Formula & Symmetry & Method & Formation energy [eV/atom] \\
\hline
orthorhombic Sr3Ag2Ga9 & Immm & r2SCAN meta-GGA & -0.41 \\
cubic HfZrRhIr & F-43m & r2SCAN meta-GGA & -0.90 \\
LaMgNi & P-62m & r2SCAN meta-GGA & -0.22 \\
triclinic Os3Al2Si3 & P-1 & r2SCAN meta-GGA & -0.54 \\
Ca2Ta2O6F & Fd-3m & r2SCAN meta-GGA & -3.31 \\
monoclinic RbTlCdBr4 & P2_1/m & r2SCAN+rVV10 & -1.27 \\
monoclinic C7H6INO4S & P2_1/c & r2SCAN+rVV10 & -0.34 \\
tetragonal Sc2HfRh & P4/mmm & r2SCAN meta-GGA & -0.45 \\
triclinic C16H10N2OS & P-1 & r2SCAN+rVV10 & 0.07 \\
Tl-2212 (Tl2Ba2CaCu2O8) & - & r2SCAN+U & -1.77 \\
trigonal Ba2Ca7 & P-31m & r2SCAN meta-GGA & 0.03 \\
CrV2MoO6 & R3 & r2SCAN+U & -2.32 \\
orthorhombic Rh6CuZn5 & Immm & r2SCAN meta-GGA & -0.33 \\
monoclinic Rb2NpBr4F2 & C2/m & r2SCAN+rVV10 & -2.46 \\
CsAsS2 & C2/c & r2SCAN+rVV10 & -0.76 \\
hexagonal Hf2Fe3Ge & P6_3/mmc & r2SCAN meta-GGA & -0.40 \\
DyRuB2 & Pnma & r2SCAN meta-GGA & -0.68 \\
orthorhombic SrCoZr2N4 & Cmcm & r2SCAN meta-GGA & -1.35 \\
tetragonal Sr2IrC & I-42d & r2SCAN meta-GGA & -0.26 \\
orthorhombic Mg3TcN4 & Pmn2_1 & r2SCAN meta-GGA & -0.72 \\
Pd4Ag7Au & P-1 & r2SCAN meta-GGA & -0.08 \\
tetragonal Rb2OsCl5F & I4mm & r2SCAN+rVV10 & -1.68 \\
LuAl3C3 & P63/mmc & r2SCAN meta-GGA & -0.47 \\
orthorhombic Ti6VRh5 & Cmmm & r2SCAN meta-GGA & -0.73 \\
orthorhombic Rb3TlTe4 & Immm & r2SCAN+rVV10 & -0.76 \\
triclinic C2H5KN3O3PS2 & P-1 & r2SCAN+rVV10 & -0.81 \\
hexagonal Sc6AuSb2 & P-62m & r2SCAN meta-GGA & -0.80 \\
NaCeTi2O6 & Pmn21 & r2SCAN+U & -3.32 \\
triclinic La3CoIn & P1 & r2SCAN meta-GGA & -0.27 \\
monoclinic C13H9N3O & Cc & r2SCAN+rVV10 & 0.03 \\
tetragonal KIr2As2 & I4/mmm & r2SCAN meta-GGA & -0.54 \\
tetragonal VPd9Cu2 & P4/mmm & r2SCAN meta-GGA & -0.14 \\